r²SCAN predicts that a neutral Ti vacancy in YTiSi (P4/nmm) (24-atom cell) has an electronic DOS in a window of about ±0.4 eV centered on the Fermi energy of 0.743 states/eV per atom, a spin polarization near EF of -15.93 % and a maximum local spin moment of 0.753 μB.
PBEsol predicts that InAlO3 (R32) (remark: doubtful) has a hole eff. mass (directional harmonic avg.) of 1.722 m₀.
LDA predicts that ZnInAlO4 (Imma) has a cell volume per atom of 10.8 Å³/atom.
PBEsol gives the Nb-V-Ga compound Nb3V3Ga2 (No. 155) (remark: doubtful: it includes the strain energy of another functional's geometry) an enthalpy of mixing ΔH_mix from the Pm-3n end members V3Ga and Nb3Ga of 34.48 meV/atom.
r²SCAN predicts that a gold-on-magnesium substitution (site 3 of 3) in ordered Mg0.875Zn0.125O (No. 65) (with 14.3% gold) has a unit-cell parameter a of 6.129 Å, a unit-cell parameter b of 12.25 Å, a unit-cell parameter c of 4.229 Å, an avg. dopant–NN distance (6 neighbors) of 2.266 Å and a per-atom volume change ΔV/V0 of 6.687 %.
PBE gives the (100) surface of MgCuO2 (magnesium copper oxide) (No. 31) (6.6 Å slab) an ionization potential (IP) of 5.59 eV.
PBEsol predicts that HfSn3Se8 (hafnium tin selenide) (No. 166) (remark: doubtful) has an electronic DOS in a window of about ±0.4 eV centered on the Fermi energy of 0.243 states/eV per atom.
HSE06@PBE gives bismuth phosphate (No. 63) a calculated VBM–CBM gap of 5.13 eV. In the lab, BiPO4 (phase not stated) shows a band gap of 3.85 eV.
PBE predicts that the (100) surface of ordered Ge0.5SiSn0.5C (No. 119) (7.0 Å slab) has a ⟨dNN⟩ of 2.025 Å, an extent of the slab's atomic coordinates along the surface normal of 5.577 Å and a minimum nearest-neighbour distance of 1.812 Å.
LDA predicts that the (010) surface of AlB2N3 (No. 9) (12.1 Å slab) has an electron affinity (EA) of 3.13 eV.
LDA predicts that a neutral Sc-on-In antisite (site 1 of 3) in ScInN2 (P3m1) (36-atom cell) has a calculated maximum bandgap in the neighbourhood of the Fermi energy of 1.096 eV and a calculated energy of the lowest unoccupied state relative to the highest occupied state of 1.096 eV.
SevenNet-0 (machine-learned potential) gives a neutral aluminum vacancy (site 3 of 8) in ordered In0.1Ga0.1Al0.8As (No. 1) (40-atom supercell, referenced to the pure elements) an E_form of 2.38 eV.